1. TiS₂ [#166]: r²SCAN+rVV10 (remark: has imaginary modes; may be too low, without LO-TO splitting) highest lattice vibrational frequency 403 cm⁻¹
2. Ba₂Ho(BO₃)₂Cl [#11]: DFT-r2SCAN highest lattice vibrational frequency 1423 cm⁻¹, maximum ωLO(Γ) 1400 cm⁻¹, average phonon frequency ⟨ω⟩ 420 cm⁻¹, Debye temperature θD from the average phonon frequency 806 K, largest phonon band gap 212 cm⁻¹, phonon zero-point energy EZP 78.2 meV per atom